r2SCAN run on BaSr₂Ga₂Ge₂ [Immm] finished: superconducting transition temperature for μ* = 0.10 = 0.65 K, superconducting transition temperature for μ* = 0.16 = 0.11 K
r2SCAN run on CuGe [P63/mmc] finished: superconducting transition temperature for μ* = 0.10 = 2.6 K, superconducting transition temperature for μ* = 0.16 = 1.1 K
PBEsol + SOC run on Sb₂AsTe [R3̄m] finished: superconducting transition temperature for μ* = 0.10 = 7.9 K, superconducting transition temperature for μ* = 0.16 = 5.4 K
r2SCAN run on Zr3Cu4Si4 [Immm] finished: superconducting transition temperature for μ* = 0.10 = 1.3 K, superconducting transition temperature for μ* = 0.16 = 0.32 K
r2SCAN run on Mg₄RuIrGe₂ [P6̄m2] finished: superconducting transition temperature for μ* = 0.10 = 2.8 K, superconducting transition temperature for μ* = 0.16 = 1.1 K
PBEsol + SOC run on MgNi2Sn [Fm-3m] finished: superconducting transition temperature for μ* = 0.10 = 0.00 K, superconducting transition temperature for μ* = 0.16 = 0.00 K
PBEsol + SOC run on Ti₃Ir₂Ga₃ [P6̄2m] finished: superconducting transition temperature for μ* = 0.10 = 0.18 K, superconducting transition temperature for μ* = 0.16 = 0.00 K
r2SCAN run on Mo₂C [R3̄m] finished: superconducting transition temperature for μ* = 0.10 = 3.4 K, superconducting transition temperature for μ* = 0.16 = 1.1 K
r2SCAN run on SrRu2B2 [I4/mmm] finished: superconducting transition temperature for μ* = 0.10 = 0.50 K, superconducting transition temperature for μ* = 0.16 = 0.00 K
r2SCAN run on Ni₂Zn₃Si [Fd3̄m] finished: superconducting transition temperature for μ* = 0.10 = 0.00 K, superconducting transition temperature for μ* = 0.16 = 0.00 K
r2SCAN run on Sc6Rh7Al16 [Fm-3m] finished: superconducting transition temperature for μ* = 0.10 = 0.58 K, superconducting transition temperature for μ* = 0.16 = 0.00 K
r2SCAN run on Y₂ScRuGa₃Ge₂ [Amm2] finished: superconducting transition temperature for μ* = 0.10 = 0.00 K, superconducting transition temperature for μ* = 0.16 = 0.00 K
r2SCAN run on Sc5Si3 [P63/mcm] finished: superconducting transition temperature for μ* = 0.10 = 0.00 K, superconducting transition temperature for μ* = 0.16 = 0.00 K
PBEsol + SOC run on SrPdSn₃ [I4mm] finished: superconducting transition temperature for μ* = 0.10 = 0.38 K, superconducting transition temperature for μ* = 0.16 = 0.00 K
r2SCAN run on cubic Laves phase LaAl₂ [Fd3̄m] finished: superconducting transition temperature for μ* = 0.10 = 4.5 K, superconducting transition temperature for μ* = 0.16 = 2.1 K
r2SCAN run on WGe₂ [I4/mmm] finished: superconducting transition temperature for μ* = 0.10 = 0.00 K, superconducting transition temperature for μ* = 0.16 = 0.00 K
PBEsol + SOC run on SrAuSi3 [I4mm] finished: superconducting transition temperature for μ* = 0.10 = 1.2 K, superconducting transition temperature for μ* = 0.16 = 0.21 K
r2SCAN run on SrAg₂Al₅ [Immm] finished: superconducting transition temperature for μ* = 0.10 = 0.23 K, superconducting transition temperature for μ* = 0.16 = 0.00 K
r2SCAN run on Y₃Ni₂Ga₇ [Cmmm] finished: superconducting transition temperature for μ* = 0.10 = 1.6 K, superconducting transition temperature for μ* = 0.16 = 0.46 K
PBEsol + SOC run on ThNi₂B₂C [I4/mmm] finished: superconducting transition temperature for μ* = 0.10 = 5.9 K, superconducting transition temperature for μ* = 0.16 = 2.6 K
r2SCAN run on Co₂AlSi₂ [P3̄m1] finished: superconducting transition temperature for μ* = 0.10 = 0.00 K, superconducting transition temperature for μ* = 0.16 = 0.00 K
r2SCAN run on Ti₅S₄ [I4/m] finished: superconducting transition temperature for μ* = 0.10 = 12 K, superconducting transition temperature for μ* = 0.16 = 6.8 K
r2SCAN run on Ni₃In₂Sn [P6/mmm] finished: superconducting transition temperature for μ* = 0.10 = 0.00 K, superconducting transition temperature for μ* = 0.16 = 0.00 K
r2SCAN run on Sc2Ni3Si [P63/mmc] finished: superconducting transition temperature for μ* = 0.10 = 0.00 K, superconducting transition temperature for μ* = 0.16 = 0.00 K